We ran r²SCAN+rVV10 on a free-standing (101) film of 8 cation layers cut from polar orthorhombic (Pca21) ZrO2 (polar axis c, with 1 × (O replaced by NH) on each face per 37 Å² cell) (remark: not checked against measurements; it may have no barrier to the lower form; only metastable) and found that its average cation Bader charge in cation layer 7 (counted from the positive polar surface) is 2.67 e and its average cation Bader charge in cation layer 8 (counted from the positive polar surface) is 2.56 e.

When brittle cleavage parallel to the (111) crystallographic plane of molybdenum disilicide (#139) (C11b-type structure, split across a 0.37 Å interlayer gap, exposing silicon on each face) is calculated with PBEsol on rescaled r²SCAN geometries (remark: not checked against measurements), the relaxed work of separation W_sep in the 1×1 surface cell (both surfaces combined) is 5.35 J m-2, the rigid decohesion energy (sum over both surfaces, no relaxation) is 5.66 J m-2 and the critical stress σ_c for rigid cleavage, estimated at the r²SCAN peak-stress opening is 39.9 GPa.

We ran DFT (PBEsol) on random substitution of carbon by chlorine in tantalum carbide (#225) (c = 12.0/100 per lattice site, or 24% relative to C sites only) (remark: the lattice partly rebuilt itself on relaxing; a cell changed shape, which a film might not allow; not fully relaxed) and found that its typical Cl–Cl nearest-neighbor distance is 2.90 Å, its typical interatomic distance from chlorine to the closest carbon atom is 3.01 Å, its typical interatomic distance from chlorine to the closest tantalum atom is 2.46 Å, its typical C–C nearest-neighbor distance is 3.11 Å, its typical interatomic distance from carbon to the closest tantalum atom is 2.10 Å and its typical Ta–Ta nearest-neighbor distance is 2.88 Å.

When [WO₂Cl(OH)₂(H₂O)]⁻(aq) + Cl⁻(aq) + H⁺(aq) ⇌ [WO₂Cl₂(OH)(H₂O)]⁻(aq) + H₂O is calculated with ωB97M-V/SMD//B3LYP-D4 with no outer waters and a literature proton hydration energy (remark: not checked against measurements, and ωB97M-V/SMD's mean absolute error on binding constants is 8.1 log units), the decadic logarithm of K_eq at 25 °C is 3.0 and the standard reaction Gibbs energy at 25 °C is -16.9 kJ mol⁻¹.

When a Zn atom (bonded to 5 O; 3.37 Å from the defect) at interstitial H (charge -1; as H on metal; nearest metals In at 1.9 Å, In at 2.0 Å, Ga at 2.8 Å, Ga at 3.0 Å and In at 3.3 Å) in amorphous 2:2:1 indium-gallium-zinc oxide is calculated with r2SCAN meta-GGA (remark: not checked against measurements; a learned potential made the glass; usually not the lowest form at this charge; without the cell's charged background, about 0.2 eV higher per unit of positive charge; with the core hole its sign may differ), the initial-state zinc 1s core-electron binding energy minus its mean value in the film without defects is 0.03 eV and the initial-state chemical shift of the Zn 1s XPS binding energy from the same atom's defect-free value is 0.10 eV.

When randomly placed interstitial O atoms in IrSi (Pnma) (12.0 per 100 lattice sites) is calculated with DFT (PBEsol) (remark: a cell changed shape, which a film might not allow), the typical O–O nearest-neighbor distance is 3.67 Å, the typical interatomic distance from oxygen to the closest iridium atom is 2.13 Å, the typical interatomic distance from oxygen to the closest silicon atom is 1.68 Å, the typical Ir–Ir nearest-neighbor distance is 2.80 Å, the typical interatomic distance from iridium to the closest silicon atom is 2.34 Å and the typical Si–Si nearest-neighbor distance is 2.68 Å.

We ran DD-r²SCAN on gallium-site tungsten in 3C-gallium phosphide (spin state with total moment 1 μB for defect charge 0 and 0 μB for defect charge -1) (remark: such values missed their lab check) and found that its E_em^vert (e⁻ capture, initial q = 0) is 0.72 eV, its vertical defect-to-conduction-band transition energy, initial charge -1 is 0.88 eV, its E_em^vert (h⁺ capture, initial q = -1) is 1.47 eV and its vertical photoionization energy for hole emission from charge state 0 is 1.63 eV.

We ran HSE06 hybrid DFT on TlLi₂ (#63) (r2SCAN-optimized geometry with lattice parameters a < c < b) and found that its ballistic conductance per unit area across the (111) plane is 0.537 ×10¹⁵ S/m².

When polar o-ZrO₂ with 3.12% of the cations replaced by Ca and 1.56% of the O sites left vacant as compensation (one Zr₃₁CaO₆₃ quasi-random supercell as a single-domain (111) film, equibiaxial strain of +1%, Voigt axes set with 1 on the long axis and 3 on the polarization vector counted from the fluorite structure) is calculated with r2SCAN meta-GGA (remark: not checked against measurements), the e33 is -1.19 C/m2, the e31 is -1.93 C/m2, the e32 is -1.86 C/m2, the e15 is -0.32 C/m2 and the e24 is 0.69 C/m2.

We ran r2SCAN meta-GGA on an O atom (bonded to 3 In; 3.92 Å from the defect) at interstitial H (charge -1; as H on metal; nearest metals In at 2.0 Å, In at 2.0 Å, In at 2.6 Å, In at 2.8 Å and In at 3.4 Å) in In₂O₃ with an amorphous structure (remark: such values missed their lab check; a learned potential made the glass; usually not the lowest form at this charge) and found that its ¹⁷O quadrupolar coupling constant C_Q is 5.64 MHz and its quadrupole asymmetry parameter η is 0.42.

When the gas-phase reaction [LaI3]2 → 2 LaI3 is calculated with CCSD(T)//PBE0-D3(BJ) (remark: not checked against measurements), the Δ_dissH(298 K) is 209.4 kJ mol⁻¹.

When SiH3SiHSiH3 adsorbed on Si-terminated C54-TiSi2(111) precovered with 10.3 Cl per nm² (1.36 nm² cell) is calculated with rev-vdW-DF2 (remark: the surface itself rearranges; the layer rearranges into a higher form than its reference, and a lower one may exist; an adsorbed state may be short-lived; the layer has a lower arrangement that the search missed; may include a further rebuilding of the surface), the shortest Si-Si bond length at the adsorbate/surface interface is 2.41 Å, the longest Si-H bond length in the adsorbate is 1.50 Å and the longest Si–Si bond in the adsorbed species is 2.36 Å.

When an isolated pair of neutral Ge and Xe atoms (lowest electronic state found, relative to the separate atoms) is calculated with scalar-relativistic r²SCAN (remark: not checked against measurements), the V(r = 2.2 Å) is 1.935 eV, the V(r = 2.4 Å) is 0.695 eV, the V(r = 2.6 Å) is 0.136 eV, the V(r = 2.8 Å) is -0.088 eV and the V(r = 3 Å) is -0.155 eV.

When an In atom (with a share of the trapped electrons; neighbours O at 2.10, 2.12 and 2.15 Å; nearest metal Ga at 2.60 Å; 4.62 Å from the defect) at interstitial H (charge -1; as a hydroxyl; nearest metals Ga at 2.5 Å, In at 2.6 Å, In at 2.8 Å, In at 2.8 Å and In at 3.1 Å) in InGaZnO₄ in a low-density amorphous state at 5.24 g/cm³ is calculated with r2SCAN meta-GGA (remark: not checked against measurements; a learned potential made the glass; metals trap two of the electrons, and in HSE06 such forms are almost never as stable as charge +1; without the cell's charged background, about 0.2 eV higher per unit of positive charge; with the core hole its sign may differ), the initial-state indium 1s core-electron binding energy minus its mean value in the film without defects is 0.23 eV and the initial-state chemical shift of the In 1s XPS binding energy from the same atom's defect-free value is -0.07 eV.

We ran r²SCAN+rVV10 on TiO₂ in the anatase structure with Ti-site substitution of 1 Hf per 8 f.u. (fully relaxed) (remark: this method missed its lab check; these methods wrongly put other TiO2 phases below rutile) and found that its total energy with respect to the rutile phase is -3.3 meV per formula unit.

When an isolated pair of neutral Mg and Lu atoms (lowest electronic state found, head-on collision, by centre-of-mass energy) is calculated with scalar-relativistic PBE0 (remark: not checked against measurements), the distance of closest approach at 1000 eV is 0.533 Å and the distance of closest approach at 3000 eV is 0.3675 Å.

We ran RPBE//r²SCAN+rVV10 on the etch step *TiF2 + HCl(g) → *TiF2-Cl + H (on 1 F) (HCl splitting its H-Cl bond) on fluorinated anatase TiO2(101), with 5.2 terminal F and 5.2 bridging F per nm² (lateral cell size: 1.16 nm²) (remark: not checked against measurements; other bonds change too; the product isn't quite the equation's) and found that its E_a,rev is 1.02 eV.

When Ti(NMe2)4 adsorbed on β-Si3N4(0001) with 6.0 NH2 and 6.0 NH per nm² (molecular adsorbate, areal density 0.67 nm⁻²) is calculated with r²SCAN+rVV10 (remark: not checked against measurements), the adsorption energy E_ads (negative = exothermic) is -0.88 eV.

We ran r2SCAN meta-GGA on an O atom (bonded to 3 In; to 4 In without the defect; 2.87 Å from the defect) at interstitial H (charge -1; as a hydroxyl; nearest metals Ga at 2.5 Å, In at 2.6 Å, In at 2.9 Å, Ga at 3.0 Å and In at 3.1 Å) in amorphous In-Ga oxide (In:Ga = 3:1) (remark: not checked against measurements; a learned potential made the glass; metals trap two of the electrons, and in HSE06 such forms are almost never as stable as charge +1; without the cell's charged background, about 0.2 eV higher per unit of positive charge; with the core hole its sign may differ) and found that its initial-state oxygen 1s core-electron binding energy minus its mean value in the film without defects is 0.05 eV and its initial-state chemical shift of the O 1s XPS binding energy from the same atom's defect-free value is 0.13 eV.

We ran r²SCAN ΔSCF on a Zn atom (neighbours O at 1.98, 1.99, 2.16, 2.22 and 2.34 Å; nearest metal Ga at 3.22 Å; 2.44 Å from the defect) at interstitial H (charge +1; as a hydroxyl; nearest metals Ga at 2.4 Å, Ga at 2.4 Å, Zn at 2.4 Å, Ga at 2.7 Å and Zn at 2.9 Å) in amorphous In-Ga-Zn oxide (In:Ga:Zn = 1:2:1) (remark: not checked against measurements; a learned potential made the glass; without the cell's charged background, about 0.2 eV higher per unit of positive charge) and found that its ΔBE(Zn 2p) relative to the Zn mean in the defect-free film is 0.37 eV.

We ran a collision-limit estimate on ωB97M-V//PBE0-D3(BJ) on the gas-phase reaction MgCp(SMe) → MgCp + SMe (remark: not checked against measurements) and found that its log10 of the upper limit to the high-pressure-limit rate constant (s⁻¹) at 200 °C is -18.7, its log10 of the upper limit to the high-pressure-limit rate constant (s⁻¹) at 300 °C is -12.4 and its log10 of the upper limit to the high-pressure-limit rate constant (s⁻¹) at 400 °C is -8.0.

When an O atom (bonded to 3 Ga; 3.71 Å from the defect) at interstitial H (charge -1; as a hydroxyl; nearest metals Ga at 2.3 Å, Zn at 2.4 Å, Ga at 2.5 Å, Ga at 2.6 Å and Ga at 2.7 Å) in amorphous Ga-Zn oxide (Ga:Zn = 5:1) is calculated with r2SCAN meta-GGA (remark: such values missed their lab check; a learned potential made the glass; metals trap two of the electrons, and in HSE06 such forms are almost never as stable as charge +1; includes a lasting rearrangement of the glass), the ¹⁷O quadrupolar coupling constant C_Q is 5.65 MHz and the quadrupole asymmetry parameter η is 0.59.

We ran TASK on r²SCAN geometries on heavily Bi-doped 4H-SiC (P6_3mc) with 2.08% substitution on the Si sublattice (1.0×10²¹ cm⁻³) (ordered array of neutral impurities on quasi-cubic (k) sites, 4 nearest-neighbor C, pure host's r2SCAN lattice, local symmetry 3m, spin-orbit coupling neglected) (remark: not checked against measurements; another form is close in energy, and other methods may prefer it) and found that its computed centre of gravity of the majority-spin impurity band in the band gap above the top of the valence band is 2.76 eV, its computed E_min − E_VBM for the majority-spin impurity band in the gap is 2.29 eV, its computed top of the majority-spin in-gap impurity band relative to the VBM is 2.98 eV, its electron filling of the in-gap majority-spin dopant band is 63 %, its Bi character of the majority-spin in-gap impurity band is 31 % and its degree of localisation of the majority-spin in-gap impurity band on the atoms neighbouring Bi is 39 %.

We ran r²SCAN with HSE06 band edges on interstitial As in Si2CN4 (Aea2) (in the growth that favours it most, with chemical potentials relative to the elements of 0 eV for As) (remark: a lower state may be missing; not checked against measurements) and found that its formation energy at the VBM for charge state +1 is 1.52 eV, its formation energy at the VBM for charge state 0 is 3.76 eV, its formation energy at the VBM for charge state -1 is 6.71 eV, its formation energy at the VBM for charge state -2 is 11.07 eV and its defect formation energy at mid-gap is 3.76 eV.